Task: estimate the DD-PBE0 on HSE06 geometries result for indium on the hafnium site adjacent to indium on the hafnium site in baddeleyite-type HfO$_2$ (charge -1, spin 1/2, about C1 symmetry, nucleus: Hf with 7 O at 2.04 to 2.27 Å, 4.78 Å from the atom with the most spin) (remark: this charge is never the stable one).
Answer: net spin on the atom (in its Voronoi cell) 0.001 electrons

Task: estimate the DD-PBE0 on HSE06 geometries result for osmium on the silicon site in 4H-SiC in #186 (4H polytype, charge +2, spin 1, on the quasi-cubic site of Si, about C3v symmetry, nucleus: Si with 4 C at 1.86 to 1.94 Å, 3.11 Å from the atom with the most spin, mean of 3 alike).
Answer: net spin on the atom (in its Voronoi cell) 0.027 electrons

Q: What does HSE06 give for substitutional gold adjacent to manganese at an interstitial site in c-Si (charge 0, spin 2, about Cs symmetry, nucleus: Si with 4 Si at 2.32 to 2.43 Å and 1 Mn at 2.50 Å, 2.5 Å from the atom with the most spin) (remark: sensitive to the k-mesh)?
A: The net spin on the atom (in its Voronoi cell) is 0.057 electrons, the net s spin on the atom (in its PAW sphere) is -0.002 electrons, the net p spin on the atom (in its PAW sphere) is 0.010 electrons and the net d spin on the atom (in its PAW sphere) is 0.008 electrons.